First-principles data

ZnGa2Se4 (P-42m) was studied in PBEsol+D3(BJ), where its cell volume per atom equals 22.6 A^3/atom.
Sr3SiO5 (P-43m) was studied in MACE-MPA-0+D3(BJ) (machine-learned potential), where its lowest ω_opt(Γ) (< 0 if imaginary) equals 82.18 cm-1.
Within PET-OMat-S (machine-learned potential), Ba2ZnGe (R3m) is found to have a second-order elastic constant C11 of 45.02 GPa, a second-order elastic constant C12 of 4.49 GPa, a second-order elastic constant C13 of 0.15 GPa, a second-order elastic constant C33 of 0.52 GPa and a second-order elastic constant C44 of 0.20 GPa.
AuInAg2 (P4/mmm) (on the lattice of AuInSn2) was studied in DFT-LDA (remark: doubtful), where its mean Fermi velocity ⟨vF⟩ equals 8.331 10⁵ m/s.
BiO2 (C2/c) (+3% uniaxial strain along [001], other dimensions held) was studied in GGA-PBEsol, where its strain energy equals 6.295 meV/atom and its longitudinal stress in uniaxial tension (+) or compression (−) equals 4.652 GPa.
Within HSE, Li2Ga2S3Se (C2) is found to have a theoretical min. direct gap of 3.885 eV.
Within GGA-PBEsol, LaSc3N4 (P4/mmm) is found to have a DOS within ~0.2 eV of EF of 0.149 states/eV per atom, a Hill-averaged shear modulus GH of 103.4 GPa, an aggregate Young's modulus Y (VRH) of 254.9 GPa, a second-order elastic constant C11 of 311.0 GPa, a second-order elastic constant C12 of 76.77 GPa and a second-order elastic constant C13 of 86.98 GPa.
Within DFT-LDA, ZrTe2 (R-3m) (at 3 GPa) is found to have a lowest ω_opt(Γ) (< 0 if imaginary) of 104.3 cm-1.
Within SevenNet-l3i5 (machine-learned potential), CoGaGe (F-43m) is found to have a formation energy of -0.21 eV/atom.
Within GGA-PBEsol, Sc3AgAl3Ge2 (P-62m) is found to have a formation energy of -0.62 eV/atom.
InNiF6 (R-3) (-1.5% uniaxial strain along [0001]) was studied in r2SCAN+rVV10, where its maximum spin magnetic moment on a single atom equals 2.248 Bohr magnetons.
Within GGA-PBEsol, Rb2LiYI6 (Fm-3m) (on the lattice of Cs2LiYI6) (remark: without LO-TO splitting) is found to have an ω_max(Γ) of 210 cm-1.
Within optB86b-vdW, MnCo4Ga3 (R-3m) (remark: doubtful: it includes the strain energy of another functional's geometry) is found to have a formation energy of -0.27 eV/atom.
Within GGA-PBEsol, Zr6RuIn2 (P-62m) is found to have a DOS within ~0.2 eV of EF of 1.146 states/eV per atom, a Hill-averaged shear modulus GH of 41.97 GPa, an aggregate Young's modulus Y (VRH) of 111.7 GPa, a second-order elastic constant C11 of 167.3 GPa, a second-order elastic constant C12 of 90.18 GPa and a second-order elastic constant C13 of 79.76 GPa.
HgGa2S2Se2 (C2) (at 2 GPa) was studied in GW (G₀W₀@r2SCAN), where its theoretical band gap equals 2.46 eV.
Cd2HgMgS4 (Pmm2) was studied in GW (G₀W₀@PBEsol), where its theoretical min. direct gap equals 1.769 eV.
Cs4STe (R-3m) was studied in r²SCAN, where its cell volume per atom equals 52.5 A^3/atom.
ordered Hf0.75Zr0.25O2 (C2/m) was studied in DD-RSH-CAM+SOC, where its theoretical min. direct gap equals 6.779 eV.
Y5Co4Cu (P4/mmm) (on the lattice of Sc5Co4Cu) was studied in rev-vdW-DF2 (remark: doubtful), where its DOS within ~0.2 eV of EF equals 0.575 states/eV per atom.
Within optB86b-vdW, Sn2TaS3Te3 (P3m1) is found to have a theoretical band gap of 0.00 eV.
Within rVV10, Sn2P2Te5 (P-3m1) is found to have a lowest ω_opt(Γ) (< 0 if imaginary) of -95.70 cm-1.
BaAg4La (F-43m) was studied in PET-OMat-S (machine-learned potential), where its K0 equals 45 GPa.
Within PET-MAD-S 1.6 (machine-learned potential), Ta3Ge4Si2 (C222) (remark: without LO-TO splitting) is found to have an ω_max(Γ) of 358 cm-1.
Within HSE, In2SnTe (I-42d) is found to have a theoretical band gap of 0.23 eV.
D022 VAl3 (I4/mmm) (-1.6% uniaxial strain along [100]) was studied in r²SCAN, where its lowest ω_opt(Γ) (< 0 if imaginary) equals 230.5 cm-1.
Within DFT-LDA, Sr2Co3O5 (Immm) (remark: doubtful: it includes the strain energy of another functional's geometry) is found to have a formation energy of -1.83 eV/atom.
Within GGA-PBEsol, NbPdGe (P6_3mc) (remark: doubtful) is found to have a phonon-induced electrical resistivity parallel to the basal plane at 300 K of 177.2 μΩ-cm, a phonon resistivity ρph parallel to c at T = 300 K of 93.41 μΩ-cm, a λ of 0.911 and an electron MFP at 300 K of 1.454 nm.
Within DFT-LDA, BeS (P4_2/mnm) (remark: without LO-TO splitting) is found to have an ω_max(Γ) of 650 cm-1.
In experiments on unstrained PbTe (Fm-3m), the refractive index is 5.48 (at 18520 nm). In experiments on unstrained PbTe (cubic, Fm-3m), the electronic permittivity is 33.4 (300 K). Within GGA-PBEsol, rock-salt PbTe (+3.6% uniaxial strain along [111], other dimensions held) (remark: doubtful) is found to have a relative permittivity εr (electronic contribution, averaged over directions) of 28.61 and a directionally averaged long-wavelength refractive index of 5.349.
Within optB86b-vdW, ZrPd2Mg (P63/mmc) is found to have a cell volume per atom of 17.8 A^3/atom.
Rh2Sn3Pb (Fmm2) (at 3 GPa) was studied in DFT-LDA, where its DOS within ~0.2 eV of EF equals 0.422 states/eV per atom.
Pt2PdZn4 (I4/mmm) was studied in GGA-PBEsol, where its DOS within ~0.2 eV of EF equals 0.259 states/eV per atom.